First-principles data

HSE06 predicts that the (001) Zn2Fe2OTe3 surface (P-4m2, no. 115) (terminated by a half layer of Te, with Zn beneath, from the bulk band edges) has an ionization potential (IP) of 5.23 eV.